We ran optB88-vdW//rev-vdW-DF2 on the surface reaction CH₃NC(CH₂)N* → CH₂CN* + CH₃N* on η2 CuAl(001) (Al/Cu termination, b < c < a setting) (remark: the same calculation in rev-vdW-DF2 missed its lab check; the barrier may be too low, as DFT didn't follow the whole path) and found that its activation barrier from the adsorbed reactant is 1.46 eV.